DFT results

Formula; Space group; Theory; Result
Rb2Ag2ThS4; C2/m; r2SCAN+SOC; "spin splitting ΔEVB 0.00 meV; VB spin-splitting coefficient α 0.00 eV Å; conduction band spin-splitting energy 0.00 meV; spin-splitting strength α in the conduction band 0.00 eV Å"
Ag2P3; C2/m; r2SCAN+SOC; "spin splitting ΔEVB 0.00 meV; VB spin-splitting coefficient α 0.00 eV Å; conduction band spin-splitting energy 0.00 meV; spin-splitting strength α in the conduction band 0.00 eV Å"
GaP; #136; r2SCAN+SOC; "spin splitting ΔEVB 0.00 meV; VB spin-splitting coefficient α 0.00 eV Å; conduction band spin-splitting energy 0.00 meV; spin-splitting strength α in the conduction band 0.00 eV Å"
La2SnO2S3; #62; r2SCAN+SOC; "spin splitting ΔEVB 0.00 meV; VB spin-splitting coefficient α 0.00 eV Å; conduction band spin-splitting energy 0.00 meV; spin-splitting strength α in the conduction band 0.00 eV Å"
K3Mg2SnCl9; #164; r2SCAN+SOC; "spin splitting ΔEVB 0.00 meV; VB spin-splitting coefficient α 0.00 eV Å; conduction band spin-splitting energy 0.00 meV; spin-splitting strength α in the conduction band 0.00 eV Å"
Rb2NaZrOF5; #107; r2SCAN+SOC; "spin splitting ΔEVB 0.00 meV; conduction band spin-splitting energy 0.00 meV"
Cs2GeI2Cl4; I4/mmm; r2SCAN+SOC; "spin splitting ΔEVB 0.00 meV; VB spin-splitting coefficient α 0.00 eV Å; conduction band spin-splitting energy 0.00 meV; spin-splitting strength α in the conduction band 0.00 eV Å"
langasite-type La3Ga5HfO14; -; r2SCAN+SOC; "spin splitting ΔEVB 21 meV; VB spin-splitting coefficient α 0.21 eV Å; conduction band spin-splitting energy 0.00 meV"
TlCaLaBr6; #163; r2SCAN+SOC; "spin splitting ΔEVB 0.00 meV; VB spin-splitting coefficient α 0.00 eV Å; conduction band spin-splitting energy 0.00 meV; spin-splitting strength α in the conduction band 0.00 eV Å"
Sb3AsTe6; #11; r2SCAN+SOC; "spin splitting ΔEVB 0.00 meV; VB spin-splitting coefficient α 0.00 eV Å; conduction band spin-splitting energy 0.00 meV; spin-splitting strength α in the conduction band 0.00 eV Å"
Pb4Te3I2; #12; r2SCAN+SOC; "spin splitting ΔEVB 0.00 meV; VB spin-splitting coefficient α 0.00 eV Å; conduction band spin-splitting energy 0.00 meV; spin-splitting strength α in the conduction band 0.00 eV Å"
NASICON-type RbZr2(AsO4)3; -; r2SCAN+SOC; "spin splitting ΔEVB 0.00 meV; VB spin-splitting coefficient α 0.00 eV Å; conduction band spin-splitting energy 0.00 meV; spin-splitting strength α in the conduction band 0.00 eV Å"
RbCdSb; #194; r2SCAN+SOC; "spin splitting ΔEVB 0.00 meV; VB spin-splitting coefficient α 0.00 eV Å; conduction band spin-splitting energy 0.00 meV; spin-splitting strength α in the conduction band 0.00 eV Å"
KLi2Bi3S6; #12; r2SCAN+SOC; "spin splitting ΔEVB 0.00 meV; VB spin-splitting coefficient α 0.00 eV Å; conduction band spin-splitting energy 0.00 meV; spin-splitting strength α in the conduction band 0.00 eV Å"
Na2CaMgBi2; #26; r2SCAN+SOC; "spin splitting ΔEVB 9 meV; VB spin-splitting coefficient α 0.64 eV Å; conduction band spin-splitting energy 0.00 meV; spin-splitting strength α in the conduction band 0.16 eV Å"
Bi3AlMo2O12; #15; r2SCAN+SOC; "spin splitting ΔEVB 0.00 meV; VB spin-splitting coefficient α 0.00 eV Å; conduction band spin-splitting energy 0.00 meV; spin-splitting strength α in the conduction band 0.00 eV Å"
Rb2TlVSe4; #121; r2SCAN+SOC; "spin splitting ΔEVB 12 meV; VB spin-splitting coefficient α 0.10 eV Å; conduction band spin-splitting energy 0.00 meV"
CeAg8Se6; #148; r2SCAN+SOC; "spin splitting ΔEVB 0.00 meV; VB spin-splitting coefficient α 0.00 eV Å; conduction band spin-splitting energy 0.00 meV; spin-splitting strength α in the conduction band 0.00 eV Å"
NaCd2GaF8; #65; r2SCAN+SOC; "spin splitting ΔEVB 0.00 meV; VB spin-splitting coefficient α 0.00 eV Å; conduction band spin-splitting energy 0.00 meV; spin-splitting strength α in the conduction band 0.00 eV Å"
Y2GeNbN5; #36; r2SCAN+SOC; "spin splitting ΔEVB 0.00 meV; conduction band spin-splitting energy 0.00 meV"
Sr2BiNbO6; #201; r2SCAN+SOC; "spin splitting ΔEVB 0.00 meV; VB spin-splitting coefficient α 0.00 eV Å; conduction band spin-splitting energy 0.00 meV; spin-splitting strength α in the conduction band 0.00 eV Å"
K2CaTiO4; #31; r2SCAN+SOC; "spin splitting ΔEVB 1 meV; conduction band spin-splitting energy 0.00 meV"
Sr2ZnSbP; Cmc21; r2SCAN+SOC; "spin splitting ΔEVB 13 meV; VB spin-splitting coefficient α 0.64 eV Å; conduction band spin-splitting energy 6 meV"
Ca3TeS2; #71; r2SCAN+SOC; "spin splitting ΔEVB 0.00 meV; VB spin-splitting coefficient α 0.00 eV Å; conduction band spin-splitting energy 0.00 meV; spin-splitting strength α in the conduction band 0.00 eV Å"
BaMg2Cl6; P-31m; r2SCAN+SOC; "spin splitting ΔEVB 0.00 meV; VB spin-splitting coefficient α 0.00 eV Å; conduction band spin-splitting energy 0.00 meV; spin-splitting strength α in the conduction band 0.00 eV Å"
BiSeAt; #156; r2SCAN+SOC; "spin splitting ΔEVB 0.00 meV; conduction band spin-splitting energy 450 meV; spin-splitting strength α in the conduction band 4.3 eV Å"
C16H14Cl2O3; #4; r2SCAN+SOC; "spin splitting ΔEVB 0.00 meV; conduction band spin-splitting energy 0.00 meV"
MgZnSe2; #62; r2SCAN+SOC; "spin splitting ΔEVB 0.00 meV; VB spin-splitting coefficient α 0.00 eV Å; conduction band spin-splitting energy 0.00 meV; spin-splitting strength α in the conduction band 0.00 eV Å"
K2Pd(NO3)4; #14; r2SCAN+SOC; "spin splitting ΔEVB 0.00 meV; VB spin-splitting coefficient α 0.00 eV Å; conduction band spin-splitting energy 0.00 meV; spin-splitting strength α in the conduction band 0.00 eV Å"
Ca2PaP3; #12; r2SCAN+SOC; "spin splitting ΔEVB 0.00 meV; VB spin-splitting coefficient α 0.00 eV Å; conduction band spin-splitting energy 0.00 meV; spin-splitting strength α in the conduction band 0.00 eV Å"
Cs3RbTe2O8; P-3m1; r2SCAN+SOC; "spin splitting ΔEVB 0.00 meV; VB spin-splitting coefficient α 0.00 eV Å; conduction band spin-splitting energy 0.00 meV; spin-splitting strength α in the conduction band 0.00 eV Å"
CsK3Mg2Sn2; Pm; r2SCAN+SOC; "spin splitting ΔEVB 1 meV; conduction band spin-splitting energy 8 meV; spin-splitting strength α in the conduction band 0.39 eV Å"